Simulation summary

formula; space group; system; method; remark; γ_surf [J/m^2]
CuZnSe2; R3m; (11-20) facet, 4.0 Å slab; SevenNet-0 (machine-learned potential); -; 0.25
CsCl-type MgAu; -; (1 1 0) facet, 20.8 Å slab; DFT-PBE; doubtful: it includes the strain energy of another functional's geometry; 0.77
TiSi2-type titanium digermanide; -; (1 0 0) facet, 7.6 Å slab; PET-OMat-S (machine-learned potential); -; 1.46
Si2CN4; Aea2; (1 0 0) facet, 5.5 Å slab; non-SCC DFTB (tight binding); -; 0.69